[DFT-PBEsol] NaSc2NbN4 (Fmm2) (remark: doubtful): me* = 1.84 m0
[DFT-PBEsol] NiPt5Al2 (I4/mmm): DOS within ~0.4 eV of EF = 0.681 states/eV per atom, spin polarization near the Fermi level = -7.41 %, VRH shear modulus G = 105.8 GPa, isotropic Young's modulus in the Voigt–Reuss–Hill (VRH) scheme = 277.2 GPa, ω_max(Γ) of the simulation cell = 259.9 cm⁻¹, max. atomic spin moment ms = 0.314 Bohr magnetons